r2SCAN+U run on Li2CrVO4 (space group C2/m, #12) finished: vibrational free energy (50 K) = 72 meV/atom, vibrational free energy (100 K) = 71 meV/atom, vibrational free energy (200 K) = 66 meV/atom, vibrational free energy (298 K) = 54 meV/atom, vibrational free energy (600 K) = -18 meV/atom, vibrational free energy (1000 K) = -168 meV/atom
DFT-r2SCAN run on CaMg5S6 (space group C2/m, #12) finished: vibrational free energy (50 K) = 41 meV/atom, vibrational free energy (100 K) = 39 meV/atom, vibrational free energy (200 K) = 27 meV/atom, vibrational free energy (298 K) = 5 meV/atom, vibrational free energy (600 K) = -105 meV/atom, vibrational free energy (1000 K) = -309 meV/atom